According to OFR2, Sc_{Cu}^0 in Al3Cu2Sc in No. 191 (36-site supercell) has a DOS within ~0.4 eV of E_F of 0.403 states/eV per atom.
At the DFT-PBEsol level, YbAgBi in P63mc (remark: doubtful: the average over energy may be far from the value at the Fermi level itself, and can even change the other way) shows a DOS within ~0.4 eV of E_F of 3.314 states/eV per atom.
According to r2SCAN+rVV10, F_{O} in ZnSc3O in No. 221 (site fraction 1/7) has a DOS within ~0.4 eV of E_F of 0.458 states/eV per atom.
At the DFT-r2SCAN level, a neutral Al-on-Fe antisite in BaFeAl3 in Pm-3m (35-atom cell) shows a DOS within ~0.4 eV of E_F of 0.307 states/eV per atom.
At the BLYP level, a neutral B interstitial in BaRh2B2 in I4/mmm (25-atom cell) shows a DOS within ~0.4 eV of E_F of 0.350 states/eV per atom.
At the SCAN+rVV10 level, V_{Ga}^0 in GaAuCa2 in No. 123 (32-site supercell) shows a DOS within ~0.4 eV of E_F of 0.561 states/eV per atom.
According to DFT-r2SCAN, Hg_{Ga} (next to 2 Ca, 8 Ga and 2 Ir) in Ga4IrCa in No. 51 (site fraction 1/16) has a DOS within ~0.4 eV of E_F of 0.283 states/eV per atom.
According to HSE12, Ir2Ca3Ge4 in No. 12 has a DOS within ~0.4 eV of E_F of 0.310 states/eV per atom.
According to DFT-PBEsol, Si substituting for Al (next to 6 Al, 4 Cu and 4 Rh) in RhCu2Al3 in P4/mmm (1 in 12) has a DOS within ~0.4 eV of E_F of 0.334 states/eV per atom.
At the rMS-RPBEl level, Br_{F} in CuRbFCl2 in No. 140 (site fraction 1/6) shows a DOS within ~0.4 eV of E_F of 0.201 states/eV per atom.
At the r2SCAN+SOC level, Nb2Ti3ZrSb2 in No. 107 shows a DOS within ~0.4 eV of E_F of 0.734 states/eV per atom and a ΔH_mix relative to Ti2NbSb (P4/mmm) and Zr2NbSb (P4/mmm) of 26.44 meV atom⁻¹.
According to AM05, Cd_{Sn} in Sn2Mo in No. 140 (site fraction 1/16) has a DOS within ~0.4 eV of E_F of 0.541 states/eV per atom.
According to DFT (LDA), MnTe4 in P4/mcc (remark: not the ground state) has a DOS within ~0.4 eV of E_F of 0.611 states/eV per atom, a spin polarization near E_F of 46.02 % and a maximum site-projected spin moment of 3.543 μ_B.
At the DFT-HSE06 level, Cl_{N} (next to 2 Hf, 2 Ta and 2 Zr) in Ta2Zr3HfN6 in No. 8 (site fraction 1/18) shows a DOS within ~0.4 eV of E_F of 0.283 states/eV per atom.
At the TASK level, a neutral V vacancy in Ta5VCN5 in P3m1 (48-atom cell) shows a DOS within ~0.4 eV of E_F of 0.331 states/eV per atom, a spin polarization near E_F of 21.18 %, a cell spin magnetic moment of 1.475 μ_B and a maximum site-projected spin moment of 0.862 μ_B.
According to DFT-PBEsol, Cl substituting for S in Ti4C2SSe in P-6m2 (1 in 4) has a DOS within ~0.4 eV of E_F of 0.343 states/eV per atom.
At the DFT (LDA) level, CoAg2Cu in P3m1 shows a DOS within ~0.4 eV of E_F of 0.649 states/eV per atom, a spin polarization near E_F of -50.98 % and a maximum site-projected spin moment of 1.714 μ_B.
According to rev-vdW-DF2, ZrMnGe in Pnma has a DOS within ~0.4 eV of E_F of 0.822 states/eV per atom, a spin polarization near E_F of 8.79 % and a maximum site-projected spin moment of 1.838 μ_B.
At the r2SCAN+rVV10 level, a neutral Cu-on-Ti antisite in Ti2CoCuAl4 in R-3m (32-atom cell) shows a DOS within ~0.4 eV of E_F of 0.624 states/eV per atom.
At the DFT (LDA) level, Cd_{Mg} in ZnPdRhMg in No. 216 (site fraction 1/8) shows a DOS within ~0.4 eV of E_F of 0.288 states/eV per atom.
At the DFT-HSE06 level, Li_{Mg} in CuNiMg4 in No. 124 (Li doping level: 6.25%) shows a DOS within ~0.4 eV of E_F of 0.314 states/eV per atom.
At the DFT-PBEsol level, Ga substituting for Ge (next to 4 Au and 4 Hf) in HfZrAu2Ge4 in P4mm (1 in 16) shows a DOS within ~0.4 eV of E_F of 0.438 states/eV per atom.
According to WC, In2Ni6N in No. 225 has a DOS within ~0.4 eV of E_F of 0.631 states/eV per atom.
At the DFT-PBEsol level, V_{Ge}^0 in Cu3Ca2Ge in No. 194 (36-site supercell) shows a DOS within ~0.4 eV of E_F of 0.432 states/eV per atom.